compound, symmetry, case, functional, remark, result
La2AlSi, -, "(110)-oriented film, approximately 10 Å thick, indexed in the unit cell of the ordered structure", AM05, -, calculated energy band gap 0.00 eV
Ga2AlP2Sb, Fmmm, -, r2SCAN-L, -, density of states within about 0.4 eV of the Fermi energy 0.477 states/eV per atom
(001)-oriented RuH surface, Fm-3m, t_film = 11.9 Å, HSE06, doubtful: it includes the strain energy of another functional's geometry, surface energy per unit area 2.04 J/m2
TiSn3S6Se2, C2, "neutral Sn_Se center, supercell size: 24 atoms, reference: pure elements", HSE06, doubtful: it includes the strain energy of another functional's geometry, formation energy 1.12 eV